r2SCAN gives Tl2Ni3Se4 (Fmmm) (T/K = 300) a 50% thermal conductivity accumulation frequency of 82 1/cm and a 90% thermal conductivity accumulation frequency of 163 1/cm.